r2SCAN+SOC run on tetragonal IrNb3Pt2 (P4/mmm, #123) finished: average DOS within approximately ±0.2 eV of the Fermi level = 0.627 states/eV per atom
GGA-PBEsol run on orthorhombic Zn3Zr2 (Fdd2, #43) finished: average DOS within approximately ±0.2 eV of the Fermi level = 0.956 states/eV per atom
GGA-PBEsol run on ScAuIn, (11-20) film, about 9 Å thick, with Al for the outermost In finished: average DOS within approximately ±0.2 eV of the Fermi level = 1.082 states/eV per atom
r2SCAN+rVV10 run on tetragonal TiV3 (100) (P4/nmm, #129), 8.9 Å thick finished: average DOS within approximately ±0.2 eV of the Fermi level = 1.216 states/eV per atom
HSE06 hybrid DFT run on tetragonal HfMn2Ta (110) (P4/mmm, #123), 4.3 Å thick finished: average DOS within approximately ±0.2 eV of the Fermi level = 0.669 states/eV per atom, spin polarization near the Fermi level = -22.42 %, maximum spin magnetic moment on a single atom = 3.319 Bohr magnetons
GGA-PBEsol run on orthorhombic GaGe2Ni2 (100) (Pmmn, #59), 8.0 Å thick finished: average DOS within approximately ±0.2 eV of the Fermi level = 0.391 states/eV per atom
PBEsol+SOC run on In2Ti3, (10-11) film, ~8 Å slab cut parallel to the {411} planes of the cubic parent structure finished: average DOS within approximately ±0.2 eV of the Fermi level = 1.299 states/eV per atom, maximum spin magnetic moment on a single atom = 0.723 Bohr magnetons, largest orbital moment magnitude on any atom = 0.014 Bohr magnetons
r2SCAN meta-GGA run on ScZrRuFe (F-43m), (110) surface, 8.9 Å film finished: average DOS within approximately ±0.2 eV of the Fermi level = 0.846 states/eV per atom, spin polarization near the Fermi level = -37.56 %, maximum spin magnetic moment on a single atom = 2.525 Bohr magnetons
HISS+SOC run on tetragonal BaGeIr (100) (P4/nmm, #129), 4.2 Å thick (remark: doubtful) finished: average DOS within approximately ±0.2 eV of the Fermi level = 0.840 states/eV per atom
DFT-LDA run on tetragonal InMnTi2 (P4/mmm, #123) finished: average DOS within approximately ±0.2 eV of the Fermi level = 0.496 states/eV per atom, average vF = 2.378 10⁵ m/s
GGA-PBEsol run on KSr2RuO5 (Immm), (010) surface, 6.1 Å film (remark: not the ground state) finished: average DOS within approximately ±0.2 eV of the Fermi level = 0.453 states/eV per atom, spin polarization near the Fermi level = 20.04 %, maximum spin magnetic moment on a single atom = 1.219 Bohr magnetons
vdW-DF3-opt2 run on MoIr, (110) film, about 10 Å thick ({100} on the underlying cubic axes), with Rh for the outermost Ir finished: average DOS within approximately ±0.2 eV of the Fermi level = 1.045 states/eV per atom
rMS-RPBEl run on hexagonal Ag5Se (10-10) (P-62m, #189), 4.4 Å thick finished: average DOS within approximately ±0.2 eV of the Fermi level = 0.400 states/eV per atom
DFT-LDA run on tetragonal Ag8As (100) (I4/mmm, #139), 4.3 Å thick (remark: doubtful) finished: average DOS within approximately ±0.2 eV of the Fermi level = 0.418 states/eV per atom
r2SCAN meta-GGA run on orthorhombic AgCuLa2 (100) (Pmn2_1, #31), 7.0 Å thick finished: average DOS within approximately ±0.2 eV of the Fermi level = 0.994 states/eV per atom
HSE06 hybrid DFT run on tetragonal Nb3Si2 (100) (P4/mbm, #127), 13.4 Å thick finished: average DOS within approximately ±0.2 eV of the Fermi level = 0.435 states/eV per atom
r2SCAN meta-GGA run on cubic GeNb (001) (P2_13, #198), 15.3 Å thick finished: average DOS within approximately ±0.2 eV of the Fermi level = 0.449 states/eV per atom
GGA-PBEsol run on tetragonal Au8Sn (001) (I4/mmm, #139), 6.1 Å thick finished: average DOS within approximately ±0.2 eV of the Fermi level = 0.296 states/eV per atom
r2SCAN meta-GGA run on tetragonal Al4PdY5 (110) (P4/mmm, #123), 10.0 Å thick finished: average DOS within approximately ±0.2 eV of the Fermi level = 0.600 states/eV per atom
GGA-PBEsol run on tetragonal Bi4Sc5Sn (110) (I4/m, #87), 19.8 Å thick finished: average DOS within approximately ±0.2 eV of the Fermi level = 0.389 states/eV per atom
r2SCAN+rVV10 run on Ba2Au (I4/mcm), (100) surface, 3.9 Å film finished: average DOS within approximately ±0.2 eV of the Fermi level = 0.972 states/eV per atom
HSE06 hybrid DFT run on tetragonal RhTa2Zr2 (I4/mmm, #139) finished: average DOS within approximately ±0.2 eV of the Fermi level = 0.774 states/eV per atom
r2SCAN meta-GGA run on WAl, (001) film, about 11 Å thick, with Ga for the outermost Al (remark: doubtful) finished: average DOS within approximately ±0.2 eV of the Fermi level = 0.519 states/eV per atom
GGA-PBEsol run on monoclinic Mo5Nb (C2/m, #12) finished: average DOS within approximately ±0.2 eV of the Fermi level = 0.531 states/eV per atom, G_VRH = 114.5 GPa, aggregate Young's modulus Y (VRH) = 300.1 GPa, Voigt-Reuss-Hill Poisson ratio ν_VRH = 0.310, aggregate compressional wave velocity VP = 6.412 km s⁻¹, S-wave velocity of the polycrystalline material = 3.361 km s⁻¹